crystal	space group	theory	result
IrBaSi$_3$	I4mm, no. 107	DFT (r2SCAN)	rigidity modulus 57 GPa; Young's modulus 146 GPa
Hf5C4Cl2	P-3m1	DFT (r2SCAN)	magnetic moment per atom 0.00 Bohr magnetons per atom
Cs2HgCdF6	Fm-3m	hybrid DFT (HSE06)	theoretical smallest direct gap 3.71 eV
BeLi$_6$O$_4$	P6$_3$mc, no. 186	DFT (r2SCAN)	minimum eigenvalue of the thermal expansion tensor at T = 300 K calculated with r2SCAN 15.8 ×10⁻⁶ K⁻¹; highest linear thermal expansivity over all directions at 300 K from r2SCAN 20.3 ×10⁻⁶ K⁻¹